DFT results

Q: What does PBEsol give for a neutral Na vacancy (10-fold site) in Na4HgP2 [R-3m] (28-atom cell, from the pure elements) (remark: doubtful)?
A: The E_form is 1.7 eV.

Task: estimate the SevenNet-l3i5 (machine-learned potential) result for the neutral In vacancy (V_In) (site 3 of 5) in trigonal In5AlN6 [P3m1] (vs. pure elements, 36 atoms/cell).
Answer: E_form 6.0 eV

Task: estimate the vdW-DF-cx result for a neutral H interstitial (H_i) in tetragonal SiC7 [P-42m] (C-rich chemical potentials, 32 atoms per supercell, biaxial ε∥ = +0.8% in (001)) (remark: doubtful: it includes the strain energy of another functional's geometry).
Answer: E_form 2.6 eV

Task: estimate the PBE result for a neutral Hf-on-Ta antisite defect (Hf_Ta) (site 1 of 2) in rhombohedral HfTa3C4 [R-3m] (vs. pure elements, 32 atoms/cell).
Answer: E_form -0.7 eV

Task: estimate the SevenNet-l3i5 (machine-learned potential) result for the neutral Cd vacancy (V_Cd) in rhombohedral ordered Mg0.5Cd0.5SnO3 [R3] (vs. pure elements, 40 atoms/cell).
Answer: E_form 4.3 eV

Task: estimate the SevenNet-0 (machine-learned potential) result for a neutral H interstitial (H_i) in α-Ti (referenced to the elemental phases, 36 atoms per supercell, biaxial ε∥ = +2.4% in (0001)).
Answer: E_form -1.0 eV

Task: estimate the LAK result for the neutral N vacancy (V_N) in trigonal Ti3CN2 [P-3m1] (vs. pure elements, 24 atoms/cell) (remark: doubtful: it includes the strain energy of another functional's geometry).
Answer: E_form 3.0 eV

Q: What does PBEsol give for the neutral N vacancy (V_N) (site 1 of 2) in beta-Si3N4 (42-atom cell, Si-rich growth conditions)?
A: The E_form is 3.6 eV.

Task: estimate the PBEsol result for the neutral O vacancy (V_O) (site 4 of 4) in tetragonal Li3Ti8O16 [P-4m2] (vs. pure elements, 27 atoms/cell).
Answer: E_form 6.1 eV

Q: What does PBEsol+D3 give for a neutral As-on-Al antisite defect (As_Al) in orthorhombic Ba3AlAs3 [Cmce] (vs. pure elements, 28 atoms/cell) (remark: doubtful: it includes the strain energy of another functional's geometry)?
A: The E_form is 1.7 eV.

Q: What does PBE+D3(BJ) give for the neutral Se vacancy (V_Se) (site 1 of 3) in nevskite (BiSe) (36-atom cell, Bi-rich growth conditions)?
A: The E_form is 1.3 eV.

Q: What does r2SCAN+rVV10 give for a neutral He interstitial (He_i) in orthorhombic ordered NbW0.5Mo0.5Se4 [Pmm2] (vs. pure elements, 24 atoms/cell) (remark: doubtful: it includes the strain energy of another functional's geometry)?
A: The E_form is 0.6 eV.

Task: estimate the MACE-MPA-0 (machine-learned potential) result for the neutral As vacancy (V_As) in rhombohedral SrSn2As2 [R-3m] (referenced to the elemental phases, 35 atoms per supercell, biaxial ε∥ = +1.6% in (0001)).
Answer: E_form 1.8 eV

Task: estimate the r2SCAN result for the neutral N vacancy (V_N) (next to 6 Hf) in cubic ordered Hf0.75Zr0.25N [Pm-3m] (vs. pure elements, 32 atoms/cell).
Answer: E_form 3.6 eV

Q: What does PBEsol give for the neutral W vacancy (V_W) (next to 5 Mo and 3 W) in monoclinic ordered W0.375Mo0.625 [C2/m] (32-atom cell, Mo-rich growth conditions)?
A: The E_form is 3.2 eV.

Q: What does PET-OMAD-S (machine-learned potential) give for a neutral Ge vacancy in Ti2SiGe [C2/m] (32-atom cell, from the pure elements)?
A: The E_form is 2.1 eV.